Q: What does LDA give for Sn substituting for As in Al4P3As (I-42m) (under -0.5% of biaxial strain in the (001) plane, 1 in 4) (remark: doubtful)?
A: The net spin moment of the cell is 0.296 μB and the largest spin moment on one atom is 0.052 μB.

Q: What does GGA-PBEsol give for trigonal Ca6As3Br2Cl (P31m, no. 157)?
A: The volume is 30 Å³/atom.

Q: What does r²SCAN give for phosphorus incorporated on the selenium sublattice (P_{Se}) in tetragonal RbCa2AsSe (I-4m2, no. 119) (1 in 5)?
A: The net spin moment of the cell is 1 μB and the largest spin moment on one atom is 0.455 μB.

Task: estimate the GGA-PBEsol result for C11b NbSi2(001) surface (12.2 Å film).
Answer: density of states within about 0.2 eV of the Fermi level 0.358 states/eV per atom

Q: What does PET-OMat-S (machine-learned potential) give for chalcopyrite CdSnAs2?
A: The volume is 30 Å³/atom.

Task: estimate the rev-vdW-DF2 result for hexagonal AuZn(10-10) surface (P6_3/mmc, no. 194) (13.6 Å film).
Answer: work function 4.3 eV

Q: What does GGA-PBE give for the (100) surface of CSi3 (Fmm2) (8.5 Å film)?
A: The ionization energy is 4.9 eV.

Task: estimate the GGA-PBEsol result for neutral nitrogen in an interstitial position (N_{i}) in Nb (32-atom cell).
Answer: density of states within about 0.4 eV of the Fermi level 1.148 states/eV per atom

Q: What does LDA give for wurtzite CdS(10-10) surface (P6_3mc, no. 186) (10.7 Å film)?
A: The electron affinity is 4.8 eV.
In experiments on CdS (P63mc), the electron affinity is 4.5 eV.

Task: estimate the SevenNet-0 (machine-learned potential) result for monoclinic Na4GeO3 (Cc, no. 9).
Answer: bulk modulus 33 GPa

Task: estimate the GGA-PBE result for sulfur incorporated on the nitrogen sublattice (S_{N}) (site 6 of 8) in monoclinic ordered Ge0.5Si2.5N4 (Pm, no. 6) (1 in 24).
Answer: computed widest gap near the Fermi level 3.166 eV and computed gap between filled and empty levels 0.000 eV

Task: estimate the GGA-PBE result for B substituting for C (site 5 of 5) in Ta2Si3C5 (P3m1) (5% B).
Answer: lattice constant a 3.205 Å, lattice constant c 13.58 Å, mean distance from the doped site to its 4 nearest neighbours 2.096 Å and change in volume per atom 0.703 %